| Crystal | Case | Functional | Remark | Result |
|---|---|---|---|---|
| polar orthorhombic (Pca21) HfO2 with Sc on 6.25% of the cation sites and V on 6.25% of the cation sites | stress-free, one quasi-random Hf28Sc2V2O64 cell, uniform polarization reversal through the tetragonal structure | r2SCAN+rVV10 | the tetragonal structure is distorted | volume per cation site (at the transition state) 33.24 Å³; calculated band gap (at the transition state) 2.40 eV |
| Mg/Si co-substituted wurtzite GaN with cation-site fractions of 16.7% Mg and 16.7% Si | (0001) thin film, 0% epitaxial strain, one Ga32Mg8Si8N48 SQS supercell, lowest unconstrained path found for ferroelectric switching of 48 f.u. | r2SCAN+rVV10 | - | volume per cation site (at the transition state) 22.65 Å³; c/a ratio (at the transition state) 1.650; calculated band gap (at the transition state) 2.28 eV |
| wurtzite GaN containing 16.7 at.% iron relative to total cations | no applied stress, one SQS realization with cell contents Ga40Fe8N48 | r2SCAN+rVV10 | an electronic state is unsure | volume per cation site 22.78 Å³; c/a ratio 1.626; mean internal parameter u 0.3770; net spin moment of the cell (from a start with parallel spins) 40 μB |
| polar orthorhombic (Pca21) ZrO2 with Sr on 3.12% of the cation sites and Ta on 6.25% of the cation sites | stress-free, one quasi-random Zr29Ta2SrO64 cell, uniform polarization reversal with oxygen crossing the cation planes, through Pbcm | r2SCAN+rVV10 | - | volume per cation site (at the transition state) 33.28 Å³; calculated band gap (at the transition state) 4.11 eV |
| polar Pca2₁ Hf0.75Zr0.25O2 containing Ba on 3.12% of cation sites together with compensating O-site vacancies on 1.56% of O sites | zero stress, one Hf23Zr8BaO63 SQS supercell, coherent switching path through the t-phase | r2SCAN+rVV10 | - | volume per cation site (at the transition state) 33.84 Å³; calculated band gap (at the transition state) 4.26 eV |
| polar orthorhombic (Pca21) Hf0.5Zr0.5O2 with Ga on 12.5% of the cation sites and compensating vacancies on 3.12% of the O sites | (001) film at +2% biaxial strain, one quasi-random Hf14Zr14Ga4O62 cell, uniform polarization reversal with oxygen crossing the cation planes, through Pbcm | r2SCAN+rVV10 | the polar phase is strongly distorted; includes an atom's hop to another site | volume per cation site (at the transition state) 33.45 Å³; calculated band gap (at the transition state) 3.69 eV |
| Hf-doped layered hexagonal AlN with charge-compensating cation vacancies (Hf on 6.25%, vacancies on 2.08% of cation sites), layers held flat | film constrained in plane to the (0001) net of the wurtzite phase, equibiaxial strain -3%, alloy modeled by one Al44Hf3N48 SQS | r2SCAN+rVV10 | - | volume per cation site 18.87 Å³; c/a ratio 1.544; mean in-plane stress (positive if tensile) -50.4 GPa |
| polar Pca2₁ HfO2 containing Be on 3.12% of cation sites together with compensating O-site vacancies on 1.56% of O sites | (001)-oriented film at -2% epitaxial strain, biaxial, one Hf31BeO63 special quasirandom structure, uniform switching through the t-phase | r2SCAN+rVV10 | the tetragonal structure is distorted | volume per cation site (at the transition state) 32.31 Å³; calculated band gap (at the transition state) 4.79 eV |
| planar-constrained hexagonal h-AlN with 12.5% of the cations replaced by Sr and 12.5% by Si | no applied stress, one SQS realization with cell contents Al36Sr6Si6N48 | r2SCAN+rVV10 | - | volume per cation site 21.47 Å³; c/a ratio 1.275 |
| polar orthorhombic HfO2 with Ce substituting for 12.5% of the cations | biaxially strained (-2%) (001) film, single Hf28Ce4O64 SQS, coherent polarization reversal, O-crossing path through Pbcm (cation planes traversed) | r2SCAN+rVV10 | - | volume per cation site (at the transition state) 32.97 Å³; calculated band gap (at the transition state) 2.27 eV |
| AlN in the NaCl (B1) structure containing 12.5% beryllium and 12.5% germanium on the metal sites | no applied stress, one SQS realization with cell contents Al36Be6Ge6N48 | r2SCAN+rVV10 | - | volume per cation site 16.45 Å³ |
| Li/P co-substituted wurtzite GaN with cation-site fractions of 8.33% Li and 8.33% P | zero stress, single Ga40Li4P4N48 SQS, lowest-energy unconstrained switching path found, 48 f.u. reversed | r2SCAN+rVV10 | - | volume per cation site (at the transition state) 22.64 Å³; c/a ratio (at the transition state) 1.643; calculated band gap (at the transition state) 1.22 eV |
| Y,H-codoped polar orthorhombic Hf0.5Zr0.5O2 (Pca2₁) with Y on 3.12% of cation sites and H on 1.56% of anion sites | zero stress, single Zr16Hf15YO63H SQS, lowest-energy unconstrained switching path found, 32 f.u. reversed | r2SCAN+rVV10 | - | volume per cation site (at the transition state) 33.66 Å³; calculated band gap (at the transition state) 4.75 eV |
| (Sc,W)-codoped Hf0.5Zr0.5O2 in the non-polar Pbcn phase, with Sc on 6.25% and W on 3.12% of cation sites | no applied stress, one SQS realization with cell contents Zr15Hf14Sc2WO64 | r2SCAN+rVV10 | - | volume per cation site 36.50 Å³ |
| wurtzite ZnO containing 4.17 at.% manganese relative to total cations | stress-free, single Zn46Mn2O48 special quasirandom structure, collective polarization reversal through the hexagonal-BN-like intermediate | r2SCAN+rVV10 | - | volume per cation site (at the transition state) 22.51 Å³; c/a ratio (at the transition state) 1.301 |
| Ga/Y co-substituted wurtzite AlN with cation-site fractions of 8.33% Ga and 8.33% Y | stress-free, single Al40Ga4Y4N48 special quasirandom structure, collective polarization reversal through the hexagonal-BN-like intermediate | r2SCAN+rVV10 | - | volume per cation site (at the transition state) 20.81 Å³; c/a ratio (at the transition state) 1.273; calculated band gap (at the transition state) 3.20 eV |